First-principles data

rev-vdW-DF2 run on lanthanum indium selenide La3In2Se5 (Cmmm) finished: enthalpy of formation = -1.42 eV per atom
r²SCAN run on In2P3N7 (C2/c) finished: cell volume per atom = 11.2 Å3/atom
r²SCAN+U run on TiWO5 (Cmcm) finished: magnetic moment = 0.00 μB per atom
r²SCAN run on AlB2-type YB2(10-11) slab (remark: on (10−11), C next to Y, H to B and Y) finished: kinetic barrier to dissociation of surface-bound CH4 with the r2SCAN meta-GGA = 0.62 eV, CH4 dissociation barrier starting from the gas-phase molecule at the r2SCAN level = 0.46 eV, r²SCAN co-adsorption energy of adjacent CH4 fragments = -0.62 eV, transition-state energy ETS for dissociative adsorption of CH4 (r²SCAN) = 0.46 eV
r²SCAN run on orthorhombic Cu3Ge finished: cell volume per atom = 12.4 Å3/atom
r²SCAN run on titanium platinum silicide TiPtSi (F-43m) finished: G-modulus = 78 GPa, Young's modulus = 203 GPa
r²SCAN run on Na3AgY4CdF18 (P3) finished: crystal density = 4.97 g/cm3, formation energy with respect to competing phases = 8 meV atom⁻¹, atomisation energy per atom = 5.14 eV per atom
r²SCAN run on MnFe6Co4Al intermetallic (P4/nmm), (001) slab finished: DFT-r2SCAN adsorption energy of atomic hydrogen = -0.45 eV, DFT-r2SCAN adsorption energy of atomic nitrogen = -1.26 eV, difference in adsorption energies (H minus N) at the r²SCAN level = 0.81 eV
r²SCAN run on Ba4Ti6CO13 (I4/mmm) finished: enthalpy of formation = -3.14 eV per atom
RPBE run on NaNi34Zn23GaGe5(001) slab (Cmmm) (remark: on the NaNi4Zn2Ge side of (001), C next to Ni, O to Na, Ni and Zn) finished: E_ads(dissociated CO2, adjacent fragments, RPBE) = -0.14 eV
r²SCAN+rVV10 run on Cs8(SH)4(SeH)3F (Pm) finished: enthalpy of formation = -1.07 eV per atom
r²SCAN run on sodium silver aluminum fluoride NaAgAl2F8 (Amm2) finished: optical dielectric constant calculated with r2SCAN = 2.03
r²SCAN run on scandium cobalt boride Sc3Co11B4 (P6/mmm) finished: crystal density = 6.86 g/cm3, formation energy with respect to competing phases = 51 meV atom⁻¹, atomisation energy per atom = 5.24 eV per atom, DOS at the Fermi level = 0.57 per eV per atom
HSE06 run on potassium cadmium oxide K2CdO2 (Pbcn) finished: theoretical band gap Eg = 2.79 eV
r²SCAN run on Hf4Ir2Pd2Sn2SbAs (Pm) finished: magnetic moment = 0.00 μB per atom
LDA run on Ta3Be2Si (Cmcm) finished: G-modulus = 148 GPa, Young's modulus = 363 GPa